DFT results

- (001)-oriented silicon with a chemisorbed hydrogen adlayer (2×1 reconstruction), reaction GeH3SiH3(g) + H* → SiH3* + GeH4(g) (exchange with a surface group; the two bonds swap partners) at a surface Ge atom next to Ge, cell area 2.36 nm²: transition-state theory on HSE06-D3(BJ)//r2SCAN+rVV10 with a ωB97M-V cluster correction (remark: not checked against measurements) log10 of the rate constant (s⁻¹) for reaction from the adsorbed state at 800 °C 1.2, log10 of the rate constant (s⁻¹) for reaction from the adsorbed state at 1000 °C 3.1
- 2×1-reconstructed Si(001) with all other surface sites terminated by H, reaction CH2CH(CH3)2* → H* + CH2C(CH3)2(g) (β-hydride elimination; the group's β H atom goes to the Si atom that bore the alkyl) at the two atoms of one dimer (Si-CH2CH(CH3)2 and Si-H), cell area 2.36 nm²: transition-state theory on HSE06-D3(BJ)//r2SCAN+rVV10 with a CCSD(T) cluster correction (remark: not checked against measurements) log10 of the barrier-crossing rate constant (k in s⁻¹) at 400 °C -9.5, log10 of the barrier-crossing rate constant (k in s⁻¹) at 600 °C -4.2, log10 of the barrier-crossing rate constant (k in s⁻¹) at 800 °C -0.9, log10 of the barrier-crossing rate constant (k in s⁻¹) at 1000 °C 1.4
- α-quartz SiO2(0001) with 9.7 Q2 silanols (OH groups) per nm², etch step (*O)2Si(OH)2 + HF(g) + HF(g) → (*O)2SiF(OH) + HF(g) + H2O(g) (HF replacing OH, with a second HF as the proton's relay), 1.44 nm² supercell: transition-state theory on ωB97M-V//r2SCAN+rVV10 with a CCSD(T) cluster correction (remark: r2SCAN+rVV10 missed its lab check on barriers; the products lie above the transition state) log10 of the rate constant (s⁻¹) from the adsorbed state at 25 °C -2.5, log10 of the rate constant (s⁻¹) from the adsorbed state at 250 °C 3.5, log10 of the rate constant (s⁻¹) from the adsorbed state at 600 °C 6.6
- IrO2 (110) surface, no adsorbates, etch step Cl2(g) → 2 Cl (each on 1 Ir) (Cl2 breaking its Cl-Cl bond), 1.20 nm² supercell: transition-state theory on rev-vdW-DF2//r2SCAN+rVV10 (remark: not checked against measurements; the saddle may be that of another motion) log10 of the rate constant (s⁻¹) from the adsorbed state at 25 °C 11.6, log10 of the rate constant (s⁻¹) from the adsorbed state at 250 °C 11.9, log10 of the rate constant (s⁻¹) from the adsorbed state at 600 °C 12.0
- 2×1-reconstructed Si(001), otherwise H-terminated, reaction SiHCl3(g) → SiHCl2* + Cl* (dissociative adsorption; SiHCl2 goes to the C atom and Cl to the Si atom) at the two atoms of one dimer (bare Si and bare C), 2.36 nm² supercell: transition-state theory on ωB97M-V//r2SCAN+rVV10 (remark: r2SCAN+rVV10 missed its lab check on barriers) log10 of the rate constant in s⁻¹ from the adsorbed state at 800 °C 11.0, log10 of the rate constant in s⁻¹ from the adsorbed state at 1000 °C 11.1